Computed values

compound  case  method  remark  result
polar o-phase (Pca21) HfO2 (001) film with 6 layers of metal ions and vacuum on both sides  polar axis c, 1×2 cell, with 2 × (OH⁻ added on the positive face and H⁺ added on the negative face), doped with 2 N for O and 1 O vacancy per 52 Å² cell, dopants in the middle layers  PBEsol on r2SCAN+rVV10 geometries  not checked against measurements; the doped film is only metastable; includes a rearrangement of a face  solution energy (taking up NH3 and giving off H2O) 2.739 eV per N
freestanding (111)-oriented monoclinic ZrO2 (P21/c) thin film with a thickness of 6 cation layers  bare, doped with 2 N for O and 1 O vacancy per 49 Å² cell, dopants in the second cation layer  r2SCAN on r2SCAN+rVV10 geometries  not checked against measurements; includes a lasting rearrangement of the host; includes a move of the O vacancy to the surface  solution energy (taking up NH3 and giving off H2O) 2.802 eV per N; change on doping in the vacuum-level step (face near the dopants minus far face) -0.68 eV